As measured, unstrained MgTiO3 (geikielite, R-3) has a band gap of 3.7 eV. According to HSE06, geikielite (magnesium titanate) in R3̄, no. 148 (under biaxial strain of +1% in the (112̄0) plane) has a calculated lowest direct band-gap energy E_dir of 5.260 eV.
According to HSE06, ZnIn₄As₄S in R3m, no. 160 has a calculated lowest direct band-gap energy E_dir of 0.515 eV and a hole effective mass (harmonic mean over directions) of 0.113 m_e.
According to HSE12, strontium hexafluorogermanate in Fm3̄m, no. 225 has a calculated lowest direct band-gap energy E_dir of 9.325 eV.
According to TM, magnesium metavanadate in C2/m, no. 12 (under biaxial strain of -0.8% in the (010) plane) has a calculated lowest direct band-gap energy E_dir of 2.980 eV.
At the r2SCAN0 level, seleninyl fluoride in Pca2₁, no. 29 (at p = 2 GPa) shows a calculated lowest direct band-gap energy E_dir of 6.287 eV.
According to PBEsol+SOC, TiSi4C5 in P3m1 has a calculated lowest direct band-gap energy E_dir of 1.512 eV.
At the MS0 level, Pb₃Sn₂S₃Se₂ in R3m, no. 160 (at p = 0.5 GPa) (remark: doubtful: the cells may differ in a second way, such as a distortion that only some of them made, so their differences needn't come from the stated change) shows a calculated lowest direct band-gap energy E_dir of 0.244 eV.
According to HISS, ordered Sn₀.₅Ge₀.₅ in P3m1, no. 156 (under biaxial strain of +0.75% in the (112̄0) plane) has a calculated lowest direct band-gap energy E_dir of 0.265 eV, a strain-induced change in total energy of 1.580 meV atom⁻¹ and a mean biaxial stress (tension positive) of 1.209 GPa.
At the MGGAC level, MgAg2GeS4 in P-42m (on the lattice of MgAg2SnS4) shows a calculated lowest direct band-gap energy E_dir of 1.358 eV.
According to vdW-DF-cx, kesterite CZTS has a calculated lowest direct band-gap energy E_dir of 0.184 eV.
At the PBEsol0 level, KPN2 in Fd-3m (on the lattice of RbPN2) shows a calculated lowest direct band-gap energy E_dir of 4.352 eV.
According to HSE06, Sr₂CAs₂ClBr in Cm, no. 8 (uniaxial [010] strain of -1.5%, laterally clamped) has a calculated lowest direct band-gap energy E_dir of 1.945 eV, a strain-induced change in total energy of 0.694 meV atom⁻¹ and a σ_uniaxial (tensile > 0) of -0.508 GPa.
At the HISS level, In₂Ga₂BSb₅ in I4̄m2, no. 119 (remark: doubtful) shows a calculated lowest direct band-gap energy E_dir of 0.327 eV.
Measurements on WSe2 (P63/mmc) find a smallest direct gap of 1.78 eV (2H, single crystal, 117 K, A exciton series limit, n = 2 to 5, thickness above 200 nm, exciton absorption series). According to HSE12, 2H-tungsten diselenide has a calculated lowest direct band-gap energy E_dir of 2.088 eV.
At the HISS+SOC level, boron arsenate in F4̄3m, no. 216 shows a calculated lowest direct band-gap energy E_dir of 7.372 eV.
At the r2SCAN+rVV10 level, ZrHf₂S₂Se₄ in C2, no. 5 shows a calculated lowest direct band-gap energy E_dir of 1.525 eV.